We ran r²SCAN on the Σ37 (610)[001] symmetric tilt grain boundary in rock-salt MgO (remark: not checked against measurements) and found that its work of separation into two free surfaces is 1.05 J/m².

When the Σ9 (114)[1-10] symmetric tilt grain boundary in fluorite CoSi2 is calculated with RPBE (remark: not checked against measurements; may include another fault beside the boundary; a lower structure may exist), the work of separation into two free surfaces is 2.67 J/m².

We ran r²SCAN on the (-201) twin boundary in m-ZrO2 (remark: not checked against measurements) and found that its work of separation into two free surfaces is 1.84 J/m².

We ran PBEsol on the Σ53 (6-41)[11-2] symmetric tilt grain boundary in fcc Cu (remark: not checked against measurements; the work of separation may be too high; may not be converged; may depend on the cell's size) and found that its work of separation into two free surfaces is 3.27 J/m².

When the Σ7 (321)[-111] symmetric tilt grain boundary in bcc Mo is calculated with r²SCAN (remark: not checked against measurements), the work of separation into two free surfaces is 4.53 J/m².

When the Σ83 (992)[1-10] symmetric tilt grain boundary in bcc W is calculated with RPBE (remark: not checked against measurements), the work of separation into two free surfaces is 4.39 J/m².

When the Σ49 (9-14)[11-2] symmetric tilt grain boundary in fcc Rh is calculated with r²SCAN (remark: not checked against measurements), the work of separation into two free surfaces is 3.95 J/m².

We ran r²SCAN on the Σ13 (320)[001] symmetric tilt grain boundary in rutile SnO2 (remark: not checked against measurements; may depend on the cell's size) and found that its work of separation into two free surfaces is 1.31 J/m².

We ran RPBE on asymmetric Σ3 (33-1)/(1 1 13) tilt boundary about [1-10] in face-centred cubic iridium (remark: not checked against measurements; the cut leaves faces that lie above the crystal's plain ones) and found that its work of separation into two free surfaces is 4.22 J/m².

We ran r²SCAN on the Σ3 [1-10] (44-5)/(-2-27) asymmetric tilt boundary in CsCl-type IrAl (remark: not checked against measurements) and found that its work of separation into two free surfaces is 4.30 J/m².

We ran PBEsol on the Σ11 (995)/(-3 -3 13)[1-10] asymmetric tilt grain boundary in diamond-cubic Si (remark: not checked against measurements; may not be converged) and found that its work of separation into two free surfaces is 2.52 J/m².

We ran PBEsol on the (101) twin grain boundary in MnP-structure NiSi (remark: not checked against measurements; a lower structure may exist) and found that its work of separation into two free surfaces is 3.77 J/m².

When the CsCl-type NiAl(110) / O (6.9 atoms/nm²) / CsCl-type NiAl(110) stack (written bottom/top, parallel close-packed rows) is calculated with PBEsol (remark: the same calculation in r2SCAN missed its lab check; an idealized interface; the parted faces rebuild), the work of separation for the easiest cleavage plane is 2.86 J/m².

When the Σ5 (001) twist grain boundary in rock-salt ZrN is calculated with RPBE (remark: not checked against measurements; the cut leaves faces that lie above the crystal's plain ones), the work of separation into two free surfaces is 0.99 J/m².

We ran r²SCAN on the Σ5 (001) twist grain boundary in diamond-cubic Ge (remark: not checked against measurements) and found that its work of separation into two free surfaces is 1.61 J/m².

We ran r²SCAN on the Σ9 (114)[1-10] symmetric tilt grain boundary in rock-salt TiN (remark: not checked against measurements) and found that its work of separation into two free surfaces is 2.17 J/m².